Calculated properties

At the r2SCAN+rVV10 level, the band of the bend of SiH bonded to Ge and two Si (2 modes per cell) beside the reacting site before the step Si2H6(g) → Si2H5* + H* (at two bonded surface atoms (bare Ge and bare Ge)) on otherwise hydrogen-covered silicon (110) face (cell area 1.3 nm²) shows a lowest harmonic normal-mode frequency within the band of 609 cm-1 and a harmonic frequency ω of the band's highest-frequency mode of 639 cm-1.
At the DFT-r2SCAN level, an O atom (bonded to 3 Ga; 3.39 Å from the defect) at interstitial H (charge -1; as a hydroxyl; nearest metals Zn at 2.5 Å, Ga at 2.5 Å, Ga at 2.5 Å, Ga at 2.6 Å and Ga at 2.8 Å) in amorphous gallium zinc oxide with an atomic Ga:Zn ratio of 5:1 (remark: such values missed their lab check; a learned potential made the glass; metals trap two of the electrons; includes a lasting rearrangement of the glass) shows a ¹⁷O NMR quadrupolar coupling parameter C_Q of 5.79 MHz and a η (EFG) of 0.38.
According to DFT-PBEsol, the chlorine-vacancy pair (Cl_O–V_O) in rhombohedral LAO (lowest-energy structure on the migration pathway) (remark: rough, as the host's stress is far from linear; the pair may not be bound; a rival form or path lies close; not checked against measurements) has a minimum principal component of the elastic dipole tensor, charge state +3, Fermi level at the valence band maximum (positive for expansion) of 16.2 eV, an intermediate principal value of the elastic dipole tensor (positive = expansive) for charge state +3, Fermi level at the VBM of 17.9 eV and a maximum eigenvalue of the elastic dipole tensor Pij for q = +3 and EF = E_VBM (positive = expansive) of 25.3 eV.
According to HSE06 on r2SCAN geometries, substitutional As on the Se site at the Zn-core 30° Shockley partial in ZnSe (zinc selenide) in F-43m (Burgers vector 1/6⟨112⟩, line along ⟨110⟩, glide plane (111), core structure: glide set, unreconstructed, one defect per 16.0 Å of line) (remark: not checked against measurements) has an equilibrium charge state q at the dislocation core for EF = E_VBM + Eg/2 of -1 e, an equilibrium charge state q in the bulk for EF = E_VBM + Eg/2 of -1 e and a charge transition level ε(0/-1) in the bulk, relative to the VBM of 0.53 eV.
According to ωB97X-D3(BJ), the gas-phase ligand-exchange reaction NbI5 + Al(C2H5)3 → Nb(C2H5)I4 + Al(C2H5)2I has a singlet TS entropy with respect to the isolated reactants (step 1 of 2, 298 K, 1 bar) of -205.7 J/(mol K) and a zero-point vibrational energy (ZPVE) of the transition state relative to the separated reactants for singlet step 1 of 2 of 4.3 kJ mol⁻¹.
According to LAK on r2SCAN geometries, a Ga atom (bonded to 5 O; 3.79 Å from the defect) at an O vacancy holding two H (charge 0; as two H on metals; the missing O was bonded to 2 In and 2 Ga; nearest metals Ga at 1.6 Å, Ga at 1.9 Å, In at 2.9 Å, In at 3.4 Å and In at 3.5 Å) in amorphous phase of In-Ga-Zn-O with 3:2:1 cation stoichiometry (remark: such values missed their lab check; a learned potential made the glass; includes a lasting rearrangement of the glass) has a quadrupole interaction constant C_Q of the ⁷¹Ga nucleus of -18.0 MHz.
According to optB88-vdW on rev-vdW-DF2 geometries, an ordered monolayer of the carboxylic acid C12H25NO2 (R-COOH → RCOO* + ½ H2, R = 11-aminoundecyl) on bare TiN(100) (4.48 molecules per nm², 2 per cell) (remark: this kind of calculation missed its lab check; such changes were mostly too negative; noisy by about 0.05 eV) has a work function change upon coating of -0.69 eV.
At the rev-vdW-DF2//r2SCAN+rVV10 level, the etch step (*N)SiF3 + HF(g) + HF(g) → *NH + HF(g) + SiF4(g) (HF breaking the last Si-N back bond, with a second HF as the proton's relay; once the site has reacted with 2 HF) on β-Si3N4(0001) with 6.0 × 10¹⁴ F/cm² and 6.0 × 10¹⁴ NH/cm² (1.50 nm² surface cell) (remark: r2SCAN+rVV10 missed its lab check on barriers) shows an intrinsic activation barrier (referenced to the adsorbed reactants) of 1.16 eV, a transition-state energy relative to the separated reactants of 0.35 eV and a ΔE‡_rev (adsorbed products → TS) of 1.68 eV.
According to r2SCAN+rVV10, the etch step (*O)2SiF2 + HF(g) + HF(g) → (*O)SiF3 + *OH + HF(g) (HF breaking the Si-O back bond, with a second HF as the proton's relay; once the site has reacted with 1 HF) on a-SiO2 slab carrying 1.4 free OH per nm² of surface (Si site, starting coordination 2 F (1.58, 1.58 Å) + 2 O (1.59, 1.61 Å), rupture of the 1.59 Å bond, lateral cell area 1.45 nm²) (remark: one patch of a glass that a learned potential made; one site of one small amorphous model; the surface is metastable, as it has a lower form) has a ZPE correction to the coadsorption energy of both molecules before reaction of 0.16 eV.
At the LAK on r2SCAN geometries level, a Ga atom (bonded to 4 O; 3.53 Å from the defect) at an O vacancy holding one H (charge -1; as H on metal; the missing O was bonded to 2 Ga and 1 Zn; nearest metals Ga at 1.6 Å, Zn at 2.0 Å, Ga at 2.9 Å, Zn at 3.0 Å and Zn at 3.3 Å) in amorphous gallium zinc oxide with an atomic Ga:Zn ratio of 1:5 (remark: such values missed their lab check; a learned potential made the glass; metals trap two of the electrons, and in HSE06 such forms are almost never as stable as charge +1) shows a quadrupole interaction constant C_Q of the ⁷¹Ga nucleus of -17.3 MHz.
According to transition-state theory on PBEsol with r2SCAN+rVV10's prefactor, a single Sb adatom at a B step (with a triangular microfacet) of Ir(111) (remark: the same calculation in r2SCAN+rVV10 missed its lab check on barriers) has a step-down hop rate per path at 25 °C of 65 s⁻¹, a step-down hop rate per path at 100 °C of 8500 s⁻¹, a step-down hop rate per path at 250 °C of 2.2e+06 s⁻¹ and a step-down hop rate per path at 400 °C of 4.8e+07 s⁻¹.
According to LC-ωPBE-D3(BJ)/SMD//B3LYP-D4, Si-Si bond cleavage in SiH(SiH3)2-SiH3 (a cluster model of silicon) by HF in aqueous solution (with 2 extra water molecules treated explicitly, 1 mol L⁻¹ etchant, direct pathway involving no adduct) (remark: this method missed its lab check; the change with temperature is unreliable) has a log10 of the pseudo-first-order Eyring rate constant per bond in s⁻¹ at 80 °C and 1 mol/L etchant of -10.5.
At the ωB97M-V/SMD//B3LYP-D4 with no outer waters level, the aqueous equilibrium [Bi(SO4)(H2O)6]⁺ + SO4²⁻ ⇌ [Bi(SO4)2(H2O)6]⁻ (ligand, in any protonation state: sulfate) (remark: this method missed its lab check; the method's mean absolute error on like measurements is 9.3 log units) shows a common logarithm of the equilibrium binding constant at 25 °C of 9.6 and a standard Gibbs free energy change for the reaction at 25 °C of -54.7 kJ mol⁻¹.
At the r2SCAN+rVV10 level, polar Pca2₁ HfO2 containing Be on 3.12% of cation sites together with compensating O-site vacancies on 1.56% of O sites ((111) layer biaxially strained by -2%, one Hf31BeO63 quasirandom cell, no configurational averaging) (remark: not checked against measurements) shows a mean static relative permittivity at constant strain of 19.7, a static dielectric constant perpendicular to the film plane at constant strain of 21.3, a mean high-frequency relative permittivity of 4.68, a static k value along the long a-axis at fixed strain of 17.6, a static dielectric tensor component ε22 at constant strain of 21.0 and a clamped static relative permittivity along the polar axis c of 20.5.
According to PBEsol ΔSCF on HSE06+D3(BJ) geometries, an O atom (bonded to 1 H at 0.99 Å and 3 Hf at 2.27 to 2.29 Å; bonded to the added H; 5.0 Å into the amorphous HfO2 from the interface) at interstitial H (charge +1; 5.4 Å into the amorphous HfO2 from the interface) in a stack of amorphous HfO2/monolayer MoS2 stack (remark: atoms' shifts narrowly missed their lab check; one small model of the interface) has an O 1s core-level shift with respect to the mean binding energy in the interior of a-HfO2 without the defect of 1.50 eV, an oxygen 1s chemical shift excluding final-state screening, referred to the average photoemission line inside the amorphous HfO2 film without the defect of 0.97 eV and a final-state contribution to the O 1s core-level shift relative to the mean line inside defect-free amorphous HfO2 of 0.53 eV.
According to DFT-HSE06, a zinc dopant on a titanium site (Zn_Ti) in rutile (titanium dioxide) (μi = μi(pure element) for every species) (remark: a hybrid suits this metal reservoir poorly; not checked against measurements) has a formation energy (charge +2, Fermi level at VBM) of 7.24 eV and a formation energy (charge 0, Fermi level at VBM) of 8.59 eV.
According to DFT-HSE06, the titanium-oxygen pair (Ti_Zr–O_i) in monoclinic zirconium dioxide (charge +1, spin 1/2, about C1 symmetry, nucleus: O with 3 Zr at 2.06 to 2.14 Å and 1 O at 2.27 Å, 2.27 Å from the atom with the most spin) has a ¹⁷O A-tensor eigenvalue of smallest magnitude of -1.04 MHz, a ¹⁷O HFC principal value Aii (second largest in magnitude) of -1.23 MHz, a ¹⁷O principal hyperfine coupling constant (largest in magnitude) of -66.1 MHz and a core spin-polarisation contribution to A_iso(¹⁷O) of 18.4 MHz.
At the LAK on r2SCAN geometries level, a Ga atom (bonded to 4 O at 1.81 to 1.88 Å) (the higher in coupling of 2 such) in amorphous Ga-Zn oxide (Ga:Zn = 1:1) (defect-free, quenched sample 7) (remark: such values missed their lab check; a learned potential made the glass) shows a quadrupole interaction constant C_Q of the ⁷¹Ga nucleus of 16.4 MHz.
At the ωB97M-V/SMD//B3LYP-D4 with 12 explicit outer waters and a learned potential's vibrations level, the aqueous conversion of [Ti(C7H4O3)(OH)4]²⁻ (octahedral, singlet, ligand bound by 1 carboxyl O and 1 phenolic O) to [TiO(C7H4O3)(OH)2]²⁻ (square pyramidal, singlet, ligand bound by 1 carboxyl O and 1 phenolic O) (balanced by liquid water; ligand, in any protonation state: salicylate) (remark: not checked against measurements; unsure by about 10 kJ/mol) shows a standard Gibbs free energy change at 25 °C of 7.0 kJ mol⁻¹.
According to optB88-vdW on rev-vdW-DF2 geometries, an ordered monolayer of the phosphonic acid C10H6F17O3P (R-PO(OH)2 → RPO3H* + ½ H2, R = 1H,1H,2H,2H-perfluorodecyl) on clean rhenium (0001) surface (3.05 molecules/nm², 1 per cell) (remark: this kind of calculation missed its lab check; such changes were mostly too negative; noisy by about 0.05 eV) has a work function change upon coating of -0.45 eV.
According to DFT-HSE06, a regular Hf-O bond near the interface of HfO2-covered Ge(001) (1.8 Å into the amorphous HfO2 from interface 1, the upper (001) face of Ge against HfO2, total charge 0, reaction: Hf-O + H2 → Hf-H + H-O) (remark: one path at one site in one model; an end point may not be fully relaxed; not checked against measurements) has a relative energy of the initial state (zero: separated neutral site and H2 gas molecule) of 0.33 eV and a final-state energy relative to the isolated neutral site and gas-phase H2 of 1.31 eV.
According to DFT-PBEsol, polar Pca2₁ ZrO2 containing Ca on 6.25% of cation sites together with compensating O-site vacancies on 3.12% of O sites ((001) film with εxx = εyy = 0% in the film plane, one quasirandom Zr30Ca2O62 supercell, monodomain, index 1 for the long axis, index 3 for the polarization direction relative to fluorite) (remark: not checked against measurements; the polar phase is strongly distorted) has an effective piezoelectric coefficient d33,f of a clamped film along the film normal of 0.48 pm/V.
According to optB88-vdW//rev-vdW-DF2, the reaction Co(acac)3* → Co(CH3C(O)CHC(CH2)O)(acac)2* + H* on Co/Si-terminated CoSi(100) precovered with 14.1 Si per nm² (1.56 nm² cell, acac: acetylacetonate) (remark: the same calculation in rev-vdW-DF2 missed its lab check on clean surfaces' barriers; the surface itself rearranges) has a barrier height from the adsorbed reactant to the transition state of 1.13 eV, a saddle-point energy with respect to the gaseous reactant of -0.06 eV and a TS energy shift, covered minus clean surface, gas-referenced of 1.44 eV.
According to DFT-HSE06, a niobium dopant on an aluminum site (Nb_Al) in α-aluminum oxide (charge -1, spin 3/2, about C3 symmetry, nucleus: Al with 6 O at 1.84 to 2.01 Å, 3.52 Å from the atom with the most spin, mean of 3 alike) (remark: the isotropic part lacks core polarization) has a smallest-magnitude principal value of the ²⁷Al hyperfine tensor of 6.53 MHz, a principal ²⁷Al hyperfine coupling of second-largest magnitude of 6.63 MHz and a largest-magnitude principal value of the ²⁷Al hyperfine tensor of 8.58 MHz.
At the LAK on r2SCAN geometries level, an O atom (bonded to 2 In and 1 Ga; to 3 In and 1 Ga without the defect; 3.24 Å from the defect) at an O vacancy (charge 0; the missing O was bonded to 3 In; nearest metals In at 2.1 Å, In at 2.2 Å, In at 2.8 Å, In at 3.6 Å and In at 3.6 Å) in amorphous phase of In-Ga-Zn-O with 10:1:1 cation stoichiometry (remark: such values missed their lab check; a learned potential made the glass; it may ionize in a larger cell; includes a lasting rearrangement of the glass) shows a ¹⁷O NMR quadrupolar coupling parameter C_Q of 5.12 MHz.
At the LAK on r2SCAN geometries level, a Zn atom (bonded to 5 O at 2.04 to 2.18 Å) in amorphous indium zinc oxide with an atomic In:Zn ratio of 1:1 (defect-free, melt-quenched sample 5) (remark: such values missed their lab check; a learned potential made the glass) shows a QCC C_Q for Zn-67 of -10.7 MHz.
According to RPBE at r2SCAN's lattice, the oxygen-oxygen pair (O_C–O_C) in C (carbon) in Fd-3m (charge -1, Cs but nearly C2h symmetry, atom: the defect's O with the shorter distance to its nearest C, with 2 C as neighbours) has an Einstein frequency along the stiffest axis (all other atoms fixed) of 903 cm-1.
According to transition-state theory on r2SCAN+rVV10, one N2 molecule in Al3O3N in the amorphous state (at one cell's bottleneck, in a ring of 5 Al, 2 N and 3 O atoms, centred 2.01 Å from the nearest atom of the undisturbed glass, closest contact N to O 2.15 Å) (remark: not checked against measurements; a learned potential made the glass; bonds of the glass change; for the intact gas, which may also react with the glass; the gas is partly an ion, which semilocal DFT favours; a lower path may be missing; uncertain by an order of magnitude or more; a real film may be far more permeable) has a decimal logarithm of the permeability P (mol m⁻¹ s⁻¹ Pa⁻¹) of that simulation cell in the dilute-gas limit at 25 °C of -108.5, a decimal logarithm of the permeability P (mol m⁻¹ s⁻¹ Pa⁻¹) of that simulation cell in the dilute-gas limit at 200 °C of -74.3 and a decimal logarithm of the permeability P (mol m⁻¹ s⁻¹ Pa⁻¹) of that simulation cell in the dilute-gas limit at 400 °C of -57.0.
According to LAK on r2SCAN geometries, an O atom (bonded to 1 In, 2 Ga and 1 Zn; to 1 In and 2 Ga without the defect; 3.10 Å from the defect) at an O vacancy with one H 2.3 Å away (charge -1; as H on metal; the missing O was bonded to 1 In and 2 Ga; the metals nearest to the vacant site are Ga at 1.5 Å, Zn at 1.6 Å, Zn at 2.3 Å, Ga at 2.5 Å and Ga at 3.0 Å) in InGaZnO4 in the amorphous state (remark: such values missed their lab check; a learned potential made the glass; metals trap two of the electrons, and in HSE06 such forms are almost never as stable as charge +1) has a ¹⁷O NMR quadrupolar coupling parameter C_Q of 3.19 MHz.
At the rev-vdW-DF2 level, the SiH2Cl2* → SiH2Cl* + Cl* step on Si-terminated TaSi2(10-12) at a CH3O precoverage of 7.9 nm⁻² (surface cell area 1.53 nm²) (remark: this method missed its lab check on clean surfaces' barriers; the surface itself rearranges; the layer rearranges into a lower form than its reference; an adsorbed state may be short-lived; it may split as it lands; the layer has a lower arrangement that the search missed; the saddle has no imaginary mode on a rigid slab; counts from the reactant's rearranged layer; the top may be too high, as its layer is in a higher form than the reactant's; the search may have missed a lower arrangement of the layer; may include a further rebuilding of the surface; a lower path, on which other bonds change too, may exist; the barrier may be too low, as DFT didn't follow the whole path) shows a barrier height from the adsorbed reactant to the transition state of 0.96 eV.
At the HSE06 ΔSCF on r2SCAN+rVV10 geometries level, a Cl atom (bonded to Ge of the surface; accepting an H bond from O) of reacted HCl (split into Cl (on Ge) and H2O (with OH from the slab, with no bond to the surface)) on Ge(100)-(2×1), with one OH and one H on each dimer, and every OH on the same side of the row (coverage 0.78 per nm²) (remark: not checked against measurements; other products may be lower) shows a ΔBE(Cl 2p3/2) vs. Cl bonded to H in HCl(g) of -3.83 eV.
At the optB88-vdW//rev-vdW-DF2 level, the reaction Ni(CH3C(CH2)CH3)Cl* → NiCl* + CH3C(CH2)CH3* on Al-terminated NiAl(100) (remark: this method puts whole depositions too far uphill; a bond is so stretched that an adsorbate may be little more than its pieces) shows a ΔrE for separately adsorbed species of -0.26 eV.